Computed values

Na2LiInSb2 (sodium lithium indium antimonide) in Ibam by r2SCAN+rVV10 -> mean atoms-in-molecules (AIM) basin volume for Na 11.1 Å³, mean atoms-in-molecules (AIM) basin volume for Li 4.0 Å³, mean atoms-in-molecules (AIM) basin volume for In 25.5 Å³, mean atoms-in-molecules (AIM) basin volume for Sb 54.7 Å³
L21 ErAg2In by r²SCAN -> G 28.0 GPa, Young's modulus 76.2 GPa, Poisson's ratio (μ) 0.36, crystallographic density D_x 10.1 g/cc, bulk modulus 89.7 GPa, A_U 3.2
intermetallic Mg2PdGa2 in C2/m by r²SCAN -> interband contribution to ε_2 at 0.5 eV 97, interband contribution to ε_2 at 0.75 eV 55, interband contribution to ε_2 at 1 eV 38, interband contribution to ε_2 at 1.25 eV 26, interband contribution to ε_2 at 1.5 eV 19, interband contribution to ε_2 at 2 eV 14
Mn6O7F5 in C2 by HSE -> magnitude of the largest Mn magnetic moment within atomic spheres 3.35 Bohr magnetons
Au3ScO6 (gold scandium oxide) in P-1 by r²SCAN -> elastic modulus c44 55.7 GPa, elastic modulus c55 40.6 GPa, elastic modulus c66 108 GPa, elastic modulus c14 13.6 GPa, elastic modulus c15 -4.1 GPa, elastic modulus c16 -52.1 GPa
SrBi2Se4 in Cmcm by HSE -> calculated smallest direct gap 1.19 eV, calculated E_g (with SOC) 0.34 eV, calculated SOC-corrected minimum direct gap 0.34 eV
NaLiTi2O4 in P1 by r2SCAN+U -> net magnetization 0.00 μB/atom
GeIrSe in P2_1/c by r²SCAN -> formation energy relative to the convex hull 0.0 meV per atom, E_coh 5.01 eV per atom, crystallographic density D_x 10.5 g/cc, ΔH_f (incl. SOC) -0.491 eV per atom
Sc6Pt5Ag in Immm by r²SCAN -> mean net atomic charge of Sc from Bader analysis 1.66 e, mean net atomic charge of Pt from Bader analysis -1.81 e, mean net atomic charge of Ag from Bader analysis -0.93 e
CsSeH in P2_1/m by r2SCAN with spin–orbit coupling -> valence-band spin splitting 0.00 meV, α (VB spin splitting) 0.00 eV Å, conduction-band spin splitting Δ_c 0.00 meV, linear spin-splitting coefficient of the conduction band 0.00 eV Å
Rb4P21I in Cmcm by r2SCAN+rVV10 shifted to the HSE06 gap -> calculated blueshift of the absorption onset from the bandgap 0.56 eV, direct absorption onset at α = 10 μm⁻¹ 3.29 eV, direct absorption coefficient at 589 nm 0.081 per μm, theoretical maximum power conversion efficiency of a 0.5 μm thick solar cell from direct absorption 12.0 %
intermetallic YGaAl in Pnma by r²SCAN -> ratio of absorption cross-section to particle volume for a small sphere suspended in water at wavelengths of 400 to 700 nm 12 μm²/μm³, ratio of absorption cross-section to particle volume for a small sphere suspended in water at wavelengths of 700 to 1350 nm 5.3 μm²/μm³
SrAu6Si (strontium gold silicide) in R-3m by r²SCAN -> mean net atomic charge of Sr from Bader analysis 1.55 e, mean net atomic charge of Au from Bader analysis -0.46 e, mean net atomic charge of Si from Bader analysis 1.18 e
Cs3Rb2InBr6 (cesium rubidium indium bromide) in C2/m by r2SCAN+rVV10 -> splitting of the top two valence bands 1.29 eV
KCe(CO3)(PO4) in P2_1 by r²SCAN -> formation enthalpy -2.52 eV per atom
C18H20N4NiO6 in P-1 by r2SCAN+rVV10 -> calculated hydrostatic deformation potential of the lowest direct gap (dE/d ln V) 2.99 eV, bulk modulus 22.4 GPa
Li2(OH)I in Pnma by r²SCAN -> G 7.5 GPa, Young's modulus 19.5 GPa, Poisson's ratio (μ) 0.31, crystallographic density D_x 2.74 g/cc, bulk modulus 16.2 GPa, A_U 1.3
La6Sb2As3Te in C2/m by r2SCAN+rVV10 (remark: metallic, and in good metals electrons carry most of the heat) -> Pugh's ductility index (B/G) 1.70, P-wave velocity V_P 4.34 km/s, transverse sound velocity 2.49 km/s, average elastic wave velocity v_m 2.76 km/s, Debye temperature θ_D 260 K, amorphous limit of the lattice thermal conductivity 0.52 W/(m·K)
intermetallic HfNiPtCu in I-4m2 by r²SCAN -> DOS(E_F) 0.36 per eV per atom
TlPbMnCl6 in P1 by r2SCAN+U+rVV10 -> formation energy relative to the convex hull 61 meV per atom, crystallographic density D_x 4.94 g/cc, ΔH_f (incl. SOC) -1.221 eV per atom
PdTe2Se in P-1 by r2SCAN+rVV10 -> ρλ product along the least favorable axis 73.9 ×10⁻¹⁶ Ω m²
CsAuCl3 in Pm-3m by r2SCAN+rVV10 -> elastic modulus c11 75.1 GPa, elastic modulus c12 32.2 GPa, elastic modulus c44 15.8 GPa
Na3Sm2TmSe6 (sodium samarium thulium selenide) in C2/m by r2SCAN+rVV10 (remark: 4f levels left out) -> calculated smallest direct gap 2.57 eV
ZnCrF5 (zinc chromium fluoride) in C2/c by HSE -> magnitude of the largest Cr magnetic moment within atomic spheres 2.42 Bohr magnetons
CuZnGe2O6 in C2/c by r2SCAN+U -> modulus of the zinc nuclear quadrupole coupling e²Qq/h 9.13 MHz, highest Zn NQR frequency 2.56 MHz, electric field gradient V_zz at Ge -8.82 ×10²¹ V/m², germanium electric field gradient (EFG) asymmetry parameter 0.35, modulus of the germanium nuclear quadrupole coupling e²Qq/h 41.8 MHz, highest Ge NQR frequency 6.90 MHz
intermetallic Ca2Ni3Sn2 in Pmma by r²SCAN -> Fermi-level density of states g(E_F) in the presence of SOC 0.56 per eV per atom
intermetallic Ni3Pt2Sn4 in P3m1 by r²SCAN -> volume per atom 17.4 Å³/atom
C16H14Cl2N2O2 in P2_1/c by r2SCAN+rVV10 -> calculated band gap 3.74 eV
Ag2HgSF2 in Cmcm by r²SCAN -> mean atoms-in-molecules (AIM) basin volume for Ag 21.5 Å³, mean atoms-in-molecules (AIM) basin volume for Hg 20.8 Å³, mean atoms-in-molecules (AIM) basin volume for S 21.9 Å³, mean atoms-in-molecules (AIM) basin volume for F 14.2 Å³
FePt2 in C2/m by r²SCAN -> n(Fe 3d) per atom summed over filled states 6.5, occupied Fe 3d band centre relative to E_F -3.55 eV, n(Pt 5d) per atom summed over filled states 9.0, occupied Pt 5d band centre relative to E_F -3.55 eV
C16H18N4S2 in P2_1/c by r2SCAN+rVV10 -> electron effective mass 11.00 m_e
intermetallic LaRh2Zn2 in I4/mmm by r²SCAN -> electric field gradient V_zz at La -10.1 ×10²¹ V/m², lanthanum electric field gradient (EFG) asymmetry parameter 0.00, modulus of the lanthanum nuclear quadrupole coupling e²Qq/h 50.5 MHz, highest La NQR frequency 10.8 MHz, electric field gradient V_zz at Rh 7.03 ×10²¹ V/m², rhodium electric field gradient (EFG) asymmetry parameter 0.00